{"compound": "rhombohedral Bi₃SbTe₆", "space_group": "No. 160", "system": "-0.8% biaxial strain in the (0001) plane", "method": "PBE+D3(BJ)", "unit-cell parameter a [Å]": 4.324, "c lattice constant [Å]": 60.83, "mass per unit volume [g/cm³]": 7.660, "mean nearest-neighbour (NN) spacing [Å]": 3.077, "d_min(Te–first shell) [Å]": 3.011, "d_max from Te to its first coordination shell [Å]": 3.233}
{"compound": "triclinic O₂Si", "space_group": "No. 1", "system": "-1.2% biaxial strain in the (001) plane", "measured": "unstrained O2Si (α-tridymite, triclinic (pseudo-orthorhombic), P1): density 2.281 g/cm³", "method": "PBEsol", "unit-cell parameter a [Å]": 4.879, "unit cell dimension b [Å]": 7.027, "c lattice constant [Å]": 7.183, "mass per unit volume [g/cm³]": 1.952, "mean nearest-neighbour (NN) spacing [Å]": 1.620, "d_min(Si–first shell) [Å]": 1.608}
{"compound": "orthorhombic GeSiVZr", "space_group": "No. 25", "system": "+1.2% biaxial strain in the (001) plane", "method": "PBEsol", "unit-cell parameter a [Å]": 3.538, "unit cell dimension b [Å]": 3.974, "c lattice constant [Å]": 4.567, "mass per unit volume [g/cm³]": 6.280, "mean nearest-neighbour (NN) spacing [Å]": 2.669, "d_max from Ge to its first coordination shell [Å]": 2.863}
{"compound": "NbMoS4", "system": "sheet", "method": "PBE", "unit-cell parameter a [Å]": 3.280, "unit cell dimension b [Å]": 5.686, "mean nearest-neighbour (NN) spacing [Å]": 2.432, "z_max − z_min of the atomic positions [Å]": 3.127}
{"compound": "trigonal Al₂CNZr₄", "space_group": "No. 164", "system": "+2.4% biaxial strain in the (0001) plane", "method": "PBEsol", "unit-cell parameter a [Å]": 3.343, "c lattice constant [Å]": 14.11, "mass per unit volume [g/cm³]": 5.409, "mean nearest-neighbour (NN) spacing [Å]": 2.462, "d_min(Zr–first shell) [Å]": 2.276, "d_max from Zr to its first coordination shell [Å]": 2.295}
{"compound": "orthorhombic C₁₄GeSi", "space_group": "No. 44", "system": "-0.75% biaxial strain in the (100) plane", "method": "PBE", "unit-cell parameter a [Å]": 5.388, "unit cell dimension b [Å]": 5.417, "c lattice constant [Å]": 7.709, "mass per unit volume [g/cm³]": 3.969, "mean nearest-neighbour (NN) spacing [Å]": 1.593, "d_min(Si–first shell) [Å]": 1.748}
{"compound": "ZrPt3Si3Ge", "space_group": "Pm", "system": "-2% biaxial strain in the (001) plane", "method": "PBEsol", "unit-cell parameter a [Å]": 5.544, "unit cell dimension b [Å]": 3.750, "c lattice constant [Å]": 6.100, "mass per unit volume [g/cm³]": 11.10, "mean nearest-neighbour (NN) spacing [Å]": 2.465, "d_min(Zr–first shell) [Å]": 2.605}
{"compound": "monoclinic B₄Fe₃Mn", "space_group": "No. 6", "system": "+2% biaxial strain in the (001) plane", "method": "PBEsol", "unit-cell parameter a [Å]": 4.084, "unit cell dimension b [Å]": 3.011, "c lattice constant [Å]": 5.228, "mass per unit volume [g/cm³]": 6.863, "mean nearest-neighbour (NN) spacing [Å]": 1.971, "d_min(Fe–first shell) [Å]": 2.113}
{"compound": "W2SSeTe2", "space_group": "P3m1", "system": "at 2 GPa", "method": "r2SCAN+rVV10", "unit-cell parameter a [Å]": 3.362, "c lattice constant [Å]": 13.12, "mass per unit volume [g/cm³]": 9.491, "mean nearest-neighbour (NN) spacing [Å]": 2.557, "d_min(W–first shell) [Å]": 2.432, "d_max from W to its first coordination shell [Å]": 2.711}
{"compound": "Ba2PbHf3O9", "space_group": "P4/mmm", "system": "at 5 GPa", "method": "r2SCAN", "unit-cell parameter a [Å]": 4.113, "c lattice constant [Å]": 12.33, "mass per unit volume [g/cm³]": 9.243, "mean nearest-neighbour (NN) spacing [Å]": 2.222, "mean distance between the hafnium site and the 6 closest atoms [Å]": 2.056}
{"compound": "Cu2In2Se3S", "space_group": "C2", "system": "-0.8% uniaxial strain along [010]", "method": "PBE", "unit-cell parameter a [Å]": 13.04, "unit cell dimension b [Å]": 5.738, "c lattice constant [Å]": 5.807, "mass per unit volume [g/cm³]": 5.336, "mean nearest-neighbour (NN) spacing [Å]": 2.414, "d_min(Cu–first shell) [Å]": 2.288}
{"compound": "VSn2S6", "space_group": "P-3m1", "system": "+3% uniaxial strain along [0001]", "method": "rev-vdW-DF2", "unit-cell parameter a [Å]": 3.558, "c lattice constant [Å]": 17.78, "mass per unit volume [g/cm³]": 4.095, "mean nearest-neighbour (NN) spacing [Å]": 2.519, "d_min(Sn–first shell) [Å]": 2.561, "d_max from Sn to its first coordination shell [Å]": 2.562}
{"compound": "orthorhombic In₄SSeTe₂", "space_group": "No. 42", "system": "+1% biaxial strain in the (010) plane", "method": "PBEsol", "unit-cell parameter a [Å]": 6.950, "unit cell dimension b [Å]": 11.31, "c lattice constant [Å]": 11.61, "mass per unit volume [g/cm³]": 6.012, "mean nearest-neighbour (NN) spacing [Å]": 2.826, "d_min(Se–first shell) [Å]": 2.641}
{"compound": "orthorhombic BaCeCl₃N", "space_group": "No. 46", "method": "PBE", "unit-cell parameter a [Å]": 6.222, "unit cell dimension b [Å]": 6.837, "c lattice constant [Å]": 14.83, "mass per unit volume [g/cm³]": 4.188, "mean nearest-neighbour (NN) spacing [Å]": 2.677, "d_min(N–first shell) [Å]": 2.119}
{"compound": "orthorhombic GeN₈Si₂Sn₃", "space_group": "No. 44", "system": "-2.4% biaxial strain in the (010) plane", "method": "PBEsol", "unit-cell parameter a [Å]": 5.832, "unit cell dimension b [Å]": 6.152, "c lattice constant [Å]": 8.289, "mass per unit volume [g/cm³]": 6.666, "mean nearest-neighbour (NN) spacing [Å]": 1.925, "d_min(Si–first shell) [Å]": 1.841}
{"compound": "MoSeTe", "space_group": "P-6m2", "system": "+1% biaxial strain in the (0001) plane", "method": "rev-vdW-DF2", "unit-cell parameter a [Å]": 3.451, "c lattice constant [Å]": 26.93, "mass per unit volume [g/cm³]": 7.231, "mean nearest-neighbour (NN) spacing [Å]": 2.632, "d_min(Te–first shell) [Å]": 2.717, "d_max from Te to its first coordination shell [Å]": 2.724}